Simulation summary

Q: What does DFT-HSE06 give for the (10-10) surface plane of Cs3ClBr2 [P-3m1, No. 164] (17.4 Å thick layer)?
A: The ionization energy is 5.45 eV.

Task: estimate the DFT-PBEsol result for the (11-20) surface plane of SrNiF6 [R-3m, No. 166] (7.1 Å thick layer).
Answer: ionization energy 8.74 eV

Q: What does DFT-HSE06 give for the (001) surface plane of InCdBr3 [Pnma, No. 62] (15.1 Å thick layer)?
A: The ionization energy is 5.94 eV.

Task: estimate the HISS result for the (100) surface plane of CaMgSb [I4/mmm, No. 139] (4.4 Å thick layer).
Answer: ionization energy 3.64 eV

Task: estimate the HISS result for the (11-20) surface plane of ZnInPS [R3m, No. 160] (16.0 Å thick layer).
Answer: ionization energy 6.13 eV

Task: estimate the HSE06+SOC result for the (11-20) surface plane of KPrTe2 [R-3m, No. 166] (4.6 Å thick layer) (remark: doubtful: this k-mesh is coarse for a metal).
Answer: ionization energy 5.34 eV

Task: estimate the DFT (LDA) result for the (11-20) surface of BeZnS2 [Cm] (3.6 Å film).
Answer: ionization energy 6.77 eV

Task: estimate the optPBE-vdW result for the (11-20) surface plane of SrNi2F6 [P-31m, No. 162] (10.4 Å thick layer).
Answer: ionization energy 6.38 eV

Task: estimate the DFT-HSE06 result for the (001) surface plane of BaSiSe3 [C2/m, No. 12] (21.3 Å thick layer).
Answer: ionization energy 5.50 eV

Q: What does HSE03 give for a 2D slab of InSbSe [Cm, No. 8] (2 layers thick) (remark: doubtful)?
A: The ionization energy is 5.04 eV.

Q: What does MS0 give for a (11-20)-oriented film of NaAcTe2 (roughly 9 Å in thickness, a {110} face of the cubic parent, outermost actinium substituted with bismuth)?
A: The ionization energy is 5.26 eV.

Task: estimate the DFT-PBEsol result for the (100) surface plane of ordered K0.2Na0.8I [Immm, No. 71] (6.9 Å thick layer).
Answer: ionization energy 5.33 eV